Calculated properties

When CrTi<sub>3</sub>Sn<sub>2</sub>(PO<sub>4</sub>)<sub>6</sub> (R3) is calculated with r²SCAN+U, the electrons per atom (filled shells, Sn 5p) is 0.9, the band centre from the valence band top (filled shells, Sn 5p) is -5.58 eV, the electrons per atom (filled shells, P 3p) is 1.0, the band centre from the valence band top (filled shells, P 3p) is -7.86 eV, the electrons per atom (filled shells, O 2p) is 5.0 and the band centre from the valence band top (filled shells, O 2p) is -5.66 eV.
When C<sub>17</sub>H<sub>16</sub>Cl<sub>2</sub>N<sub>2</sub> (P-1) is calculated with r²SCAN+rVV10, the electrons per atom (filled shells, Cl 3p) is 5.1 and the band centre from the valence band top (filled shells, Cl 3p) is -3.14 eV.
When AgAlSiO<sub>4</sub> (R3c) is calculated with DFT (r2SCAN), the electrons per atom (filled shells, O 2p) is 5.2 and the band centre from the valence band top (filled shells, O 2p) is -3.30 eV.
When Ti<sub>2</sub>Rh<sub>5</sub>Ir (Amm2) is calculated with DFT (r2SCAN), the electrons per atom (filled shells, Ti 3d) is 2.7, the band centre from the Fermi level (filled shells, Ti 3d) is -2.46 eV, the electrons per atom (filled shells, Rh 4d) is 8.2, the band centre from the Fermi level (filled shells, Rh 4d) is -2.97 eV, the electrons per atom (filled shells, Ir 5d) is 7.9 and the band centre from the Fermi level (filled shells, Ir 5d) is -3.28 eV.
We ran r²SCAN+rVV10 on Cd3Mn2Te5 (I-4m2) and found that its electrons per atom (filled shells, Cd 4d) is 10, its band centre from the valence band top (filled shells, Cd 4d) is -8.17 eV, its electrons per atom (filled shells, Mn 3d) is 5.4, its band centre from the valence band top (filled shells, Mn 3d) is -2.76 eV, its electrons per atom (filled shells, Te 5s) is 1.9 and its band centre from the valence band top (filled shells, Te 5s) is -10.67 eV.
We ran r²SCAN+rVV10 on NaSnAsSe3 (P21/m) and found that its electrons per atom (filled shells, Se 4p) is 4.6 and its band centre from the valence band top (filled shells, Se 4p) is -2.99 eV.
When C<sub>10</sub>H<sub>18</sub>N<sub>2</sub>NiO<sub>8</sub> (P2<sub>1</sub>/c) is calculated with r²SCAN+rVV10, the electrons per atom (filled shells, N 2p) is 2.9, the band centre from the valence band top (filled shells, N 2p) is -5.45 eV, the electrons per atom (filled shells, H 1s) is 0.6, the band centre from the valence band top (filled shells, H 1s) is -6.55 eV, the electrons per atom (filled shells, Ni 3d) is 8.2 and the band centre from the valence band top (filled shells, Ni 3d) is -1.67 eV.
We ran r²SCAN+rVV10 on SrIn<sub>2</sub>P<sub>2</sub> (P6<sub>3</sub>/mmc) and found that its electrons per atom (filled shells, In 5s) is 1.1, its band centre from the valence band top (filled shells, In 5s) is -6.29 eV, its electrons per atom (filled shells, In 5p) is 1.8, its electrons per atom (filled shells, P 3p) is 4.2 and its band centre from the valence band top (filled shells, P 3p) is -3.00 eV.